We ran r²SCAN on Mg₃SSe₂ (P3m1) and found that its density is 2.918 g/cc, its avg. NN distance rNN is 2.511 Å, its lattice parameter a is 4.130 Å, its lattice constant c is 20.26 Å and its average of the 4 shortest interatomic distances from the Mg site is 2.531 Å.

We ran r²SCAN on PbBiPO₆ (P312) and found that its density is 7.343 g/cc, its avg. NN distance rNN is 1.866 Å, its lattice parameter a is 5.151 Å, its lattice constant c is 5.347 Å and its average of the 6 shortest interatomic distances from the Pb site is 2.564 Å.